First-principles data

* Mn₂GeSe₄ in I4̄2m, (101) surface, 15.2 Å thick film: DFT-r2SCAN (remark: not the ground state) γ_surf 0.36 J m⁻²
* durangite (NaAlAsO₄F), (010) surface, 8.5 Å thick film: DFT-r2SCAN γ_surf 2.52 J m⁻²